DFT results

When BaMg$_2$Ga$_2$N$_4$ (C2/m) (temperature: 300) is calculated with Boltzmann equation in PET-MAD, on a structure that the potential relaxed and DFT didn't, the κ$_C$/(κ$_P$ + κ$_C$) at 300 K (phonon BTE, ML potential) is 3.00 %, the Γ$_{4ph}$/Γ$_{total}$ of heat-carrying modes (300 K, BTE, ML potential) is 7.0 %, the phonon MFP at 50% of cumulative κ$_L$ at 300 K from the Boltzmann transport equation with an MLIP is 46.0 nm, the κ$_{ph}$(300 K) along a from Boltzmann transport with a machine-learned force field is 6.95 W m-1 K-1, the b-axis lattice thermal conductivity at 300 K (machine-learned interatomic potential, phonon BTE) is 11.36 W m-1 K-1 and the phonon thermal conductivity along the c axis at 300 K from the BTE with an ML potential is 5.91 W m-1 K-1.

We ran Boltzmann equation in PET-MAD, on a structure that the potential relaxed and DFT didn't on Bi$_5$Rh$_7$Se$_{11}$ (R3) (temperature: 300) and found that its κ$_C$/(κ$_P$ + κ$_C$) at 300 K (phonon BTE, ML potential) is 1.71 %, its Γ$_{4ph}$/Γ$_{total}$ of heat-carrying modes (300 K, BTE, ML potential) is 2.2 %, its phonon MFP at 50% of cumulative κ$_L$ at 300 K from the Boltzmann transport equation with an MLIP is 100.1 nm, its κ$_{ph}$(300 K) along a from Boltzmann transport with a machine-learned force field is 5.52 W m-1 K-1, its b-axis lattice thermal conductivity at 300 K (machine-learned interatomic potential, phonon BTE) is 5.52 W m-1 K-1 and its phonon thermal conductivity along the c axis at 300 K from the BTE with an ML potential is 5.18 W m-1 K-1.

When ScAl$_2$TiO$_6$ (R3) (temperature: 300, grain: 20) is calculated with Boltzmann equation in PET-MAD, on a structure that the potential relaxed and DFT didn't, the κ$_C$/(κ$_P$ + κ$_C$) at 300 K (phonon BTE, ML potential) is 4.43 %, the Γ$_{4ph}$/Γ$_{total}$ of heat-carrying modes (300 K, BTE, ML potential) is 2.6 %, the phonon MFP at 50% of cumulative κ$_L$ at 300 K from the Boltzmann transport equation with an MLIP is 38.8 nm, the κ$_{ph}$(300 K) along a from Boltzmann transport with a machine-learned force field is 11.92 W m-1 K-1, the b-axis lattice thermal conductivity at 300 K (machine-learned interatomic potential, phonon BTE) is 11.92 W m-1 K-1 and the phonon thermal conductivity along the c axis at 300 K from the BTE with an ML potential is 10.64 W m-1 K-1.

We ran Boltzmann equation in PET-MAD, on a structure that the potential relaxed and DFT didn't on AgZn$_2$Pd$_2$AuO$_6$ (Cm) (temperature: 300) and found that its κ$_C$/(κ$_P$ + κ$_C$) at 300 K (phonon BTE, ML potential) is 1.96 %, its Γ$_{4ph}$/Γ$_{total}$ of heat-carrying modes (300 K, BTE, ML potential) is 10.9 %, its phonon MFP at 50% of cumulative κ$_L$ at 300 K from the Boltzmann transport equation with an MLIP is 18.7 nm, its κ$_{ph}$(300 K) along a from Boltzmann transport with a machine-learned force field is 4.24 W m-1 K-1, its b-axis lattice thermal conductivity at 300 K (machine-learned interatomic potential, phonon BTE) is 14.38 W m-1 K-1 and its phonon thermal conductivity along the c axis at 300 K from the BTE with an ML potential is 4.53 W m-1 K-1.

When Cs2LiBi (P63/mmc) (temperature: 300) is calculated with Boltzmann equation in PET-MAD, on a structure that the potential relaxed and DFT didn't, the κ$_C$/(κ$_P$ + κ$_C$) at 300 K (phonon BTE, ML potential) is 9.99 %, the Γ$_{4ph}$/Γ$_{total}$ of heat-carrying modes (300 K, BTE, ML potential) is 17.1 %, the phonon MFP at 50% of cumulative κ$_L$ at 300 K from the Boltzmann transport equation with an MLIP is 6.0 nm, the κ$_{ph}$(300 K) along a from Boltzmann transport with a machine-learned force field is 0.57 W m-1 K-1, the b-axis lattice thermal conductivity at 300 K (machine-learned interatomic potential, phonon BTE) is 0.57 W m-1 K-1 and the phonon thermal conductivity along the c axis at 300 K from the BTE with an ML potential is 0.66 W m-1 K-1.

We ran Boltzmann equation in PET-MAD, on a structure that the potential relaxed and DFT didn't on CsYCdTe$_3$ (Cmcm) (temperature: 300) and found that its κ$_C$/(κ$_P$ + κ$_C$) at 300 K (phonon BTE, ML potential) is 9.00 %, its Γ$_{4ph}$/Γ$_{total}$ of heat-carrying modes (300 K, BTE, ML potential) is 15.0 %, its phonon MFP at 50% of cumulative κ$_L$ at 300 K from the Boltzmann transport equation with an MLIP is 9.4 nm, its κ$_{ph}$(300 K) along a from Boltzmann transport with a machine-learned force field is 1.15 W m-1 K-1, its b-axis lattice thermal conductivity at 300 K (machine-learned interatomic potential, phonon BTE) is 0.32 W m-1 K-1 and its phonon thermal conductivity along the c axis at 300 K from the BTE with an ML potential is 0.92 W m-1 K-1.

When Mg$_2$VN$_3$ (Imm2) (temperature: 300) is calculated with Boltzmann equation in PET-MAD, on a structure that the potential relaxed and DFT didn't, the κ$_C$/(κ$_P$ + κ$_C$) at 300 K (phonon BTE, ML potential) is 0.33 %, the Γ$_{4ph}$/Γ$_{total}$ of heat-carrying modes (300 K, BTE, ML potential) is 3.6 %, the phonon MFP at 50% of cumulative κ$_L$ at 300 K from the Boltzmann transport equation with an MLIP is 89.8 nm, the κ$_{ph}$(300 K) along a from Boltzmann transport with a machine-learned force field is 71.14 W m-1 K-1, the b-axis lattice thermal conductivity at 300 K (machine-learned interatomic potential, phonon BTE) is 49.98 W m-1 K-1 and the phonon thermal conductivity along the c axis at 300 K from the BTE with an ML potential is 51.78 W m-1 K-1.

We ran Boltzmann equation in PET-OMat, on a structure that the potential relaxed and DFT didn't on Ni$_3$B$_2$O$_6$ (Pnnm) (temperature: 300) and found that its κ$_C$/(κ$_P$ + κ$_C$) at 300 K (phonon BTE, ML potential) is 4.00 %, its Γ$_{4ph}$/Γ$_{total}$ of heat-carrying modes (300 K, BTE, ML potential) is 4.0 %, its phonon MFP at 50% of cumulative κ$_L$ at 300 K from the Boltzmann transport equation with an MLIP is 38.0 nm, its κ$_{ph}$(300 K) along a from Boltzmann transport with a machine-learned force field is 10.08 W m-1 K-1, its b-axis lattice thermal conductivity at 300 K (machine-learned interatomic potential, phonon BTE) is 9.14 W m-1 K-1 and its phonon thermal conductivity along the c axis at 300 K from the BTE with an ML potential is 9.09 W m-1 K-1.

When NaCaTmS$_3$ (Imm2) (temperature: 300) is calculated with Boltzmann equation in PET-OMat, on a structure that the potential relaxed and DFT didn't, the κ$_C$/(κ$_P$ + κ$_C$) at 300 K (phonon BTE, ML potential) is 4.17 %, the Γ$_{4ph}$/Γ$_{total}$ of heat-carrying modes (300 K, BTE, ML potential) is 11.2 %, the phonon MFP at 50% of cumulative κ$_L$ at 300 K from the Boltzmann transport equation with an MLIP is 31.9 nm, the κ$_{ph}$(300 K) along a from Boltzmann transport with a machine-learned force field is 4.38 W m-1 K-1, the b-axis lattice thermal conductivity at 300 K (machine-learned interatomic potential, phonon BTE) is 5.87 W m-1 K-1 and the phonon thermal conductivity along the c axis at 300 K from the BTE with an ML potential is 2.53 W m-1 K-1.

When AuAl$_5$S$_8$ (F$\bar{4}$3m) (temperature: 300) is calculated with Boltzmann equation in PET-MAD, on a structure that the potential relaxed and DFT didn't, the κ$_C$/(κ$_P$ + κ$_C$) at 300 K (phonon BTE, ML potential) is 23.43 %, the Γ$_{4ph}$/Γ$_{total}$ of heat-carrying modes (300 K, BTE, ML potential) is 9.0 %, the phonon MFP at 50% of cumulative κ$_L$ at 300 K from the Boltzmann transport equation with an MLIP is 5.0 nm, the κ$_{ph}$(300 K) along a from Boltzmann transport with a machine-learned force field is 1.74 W m-1 K-1, the b-axis lattice thermal conductivity at 300 K (machine-learned interatomic potential, phonon BTE) is 1.74 W m-1 K-1 and the phonon thermal conductivity along the c axis at 300 K from the BTE with an ML potential is 1.74 W m-1 K-1.

When SrCaHgAs$_2$ (Cmc2$_1$) (temperature: 300) is calculated with Boltzmann equation in PET-MAD, on a structure that the potential relaxed and DFT didn't, the κ$_C$/(κ$_P$ + κ$_C$) at 300 K (phonon BTE, ML potential) is 13.53 %, the Γ$_{4ph}$/Γ$_{total}$ of heat-carrying modes (300 K, BTE, ML potential) is 10.8 %, the phonon MFP at 50% of cumulative κ$_L$ at 300 K from the Boltzmann transport equation with an MLIP is 13.5 nm, the κ$_{ph}$(300 K) along a from Boltzmann transport with a machine-learned force field is 1.22 W m-1 K-1, the b-axis lattice thermal conductivity at 300 K (machine-learned interatomic potential, phonon BTE) is 0.53 W m-1 K-1 and the phonon thermal conductivity along the c axis at 300 K from the BTE with an ML potential is 0.82 W m-1 K-1.

We ran Boltzmann equation in PET-MAD, on a structure that the potential relaxed and DFT didn't on TlCu$_3$Sc$_2$Te$_5$ (Cmcm) (temperature: 300) and found that its κ$_C$/(κ$_P$ + κ$_C$) at 300 K (phonon BTE, ML potential) is 30.32 %, its Γ$_{4ph}$/Γ$_{total}$ of heat-carrying modes (300 K, BTE, ML potential) is 13.4 %, its phonon MFP at 50% of cumulative κ$_L$ at 300 K from the Boltzmann transport equation with an MLIP is 9.8 nm, its κ$_{ph}$(300 K) along a from Boltzmann transport with a machine-learned force field is 0.86 W m-1 K-1, its b-axis lattice thermal conductivity at 300 K (machine-learned interatomic potential, phonon BTE) is 0.45 W m-1 K-1 and its phonon thermal conductivity along the c axis at 300 K from the BTE with an ML potential is 0.53 W m-1 K-1.

We ran Boltzmann equation in PET-OMat, on a structure that the potential relaxed and DFT didn't on NiAu$_2$GeO$_4$ (P2/m) (temperature: 300) and found that its κ$_C$/(κ$_P$ + κ$_C$) at 300 K (phonon BTE, ML potential) is 0.91 %, its Γ$_{4ph}$/Γ$_{total}$ of heat-carrying modes (300 K, BTE, ML potential) is 12.8 %, its phonon MFP at 50% of cumulative κ$_L$ at 300 K from the Boltzmann transport equation with an MLIP is 58.9 nm, its κ$_{ph}$(300 K) along a from Boltzmann transport with a machine-learned force field is 13.03 W m-1 K-1, its b-axis lattice thermal conductivity at 300 K (machine-learned interatomic potential, phonon BTE) is 14.38 W m-1 K-1 and its phonon thermal conductivity along the c axis at 300 K from the BTE with an ML potential is 20.96 W m-1 K-1.

When CsLuMg2Se4 (P-3m1) (temperature: 300) is calculated with Boltzmann equation in PET-MAD, on a structure that the potential relaxed and DFT didn't, the κ$_C$/(κ$_P$ + κ$_C$) at 300 K (phonon BTE, ML potential) is 2.00 %, the Γ$_{4ph}$/Γ$_{total}$ of heat-carrying modes (300 K, BTE, ML potential) is 9.0 %, the phonon MFP at 50% of cumulative κ$_L$ at 300 K from the Boltzmann transport equation with an MLIP is 27.2 nm, the κ$_{ph}$(300 K) along a from Boltzmann transport with a machine-learned force field is 5.21 W m-1 K-1, the b-axis lattice thermal conductivity at 300 K (machine-learned interatomic potential, phonon BTE) is 5.21 W m-1 K-1 and the phonon thermal conductivity along the c axis at 300 K from the BTE with an ML potential is 2.03 W m-1 K-1.

We ran Boltzmann equation in PET-OMat, on a structure that the potential relaxed and DFT didn't on TiVO$_4$ (P2$_1$/m) (temperature: 300) and found that its κ$_C$/(κ$_P$ + κ$_C$) at 300 K (phonon BTE, ML potential) is 16.93 %, its Γ$_{4ph}$/Γ$_{total}$ of heat-carrying modes (300 K, BTE, ML potential) is 10.6 %, its phonon MFP at 50% of cumulative κ$_L$ at 300 K from the Boltzmann transport equation with an MLIP is 15.1 nm, its κ$_{ph}$(300 K) along a from Boltzmann transport with a machine-learned force field is 3.11 W m-1 K-1, its b-axis lattice thermal conductivity at 300 K (machine-learned interatomic potential, phonon BTE) is 6.18 W m-1 K-1 and its phonon thermal conductivity along the c axis at 300 K from the BTE with an ML potential is 3.10 W m-1 K-1.

We ran Boltzmann equation in PET-OMat, on a structure that the potential relaxed and DFT didn't on Ag$_4$Ni$_2$TeO$_7$ (C2) (temperature: 300) and found that its κ$_C$/(κ$_P$ + κ$_C$) at 300 K (phonon BTE, ML potential) is 18.33 %, its Γ$_{4ph}$/Γ$_{total}$ of heat-carrying modes (300 K, BTE, ML potential) is 10.5 %, its phonon MFP at 50% of cumulative κ$_L$ at 300 K from the Boltzmann transport equation with an MLIP is 4.0 nm, its κ$_{ph}$(300 K) along a from Boltzmann transport with a machine-learned force field is 2.12 W m-1 K-1, its b-axis lattice thermal conductivity at 300 K (machine-learned interatomic potential, phonon BTE) is 2.20 W m-1 K-1 and its phonon thermal conductivity along the c axis at 300 K from the BTE with an ML potential is 0.60 W m-1 K-1.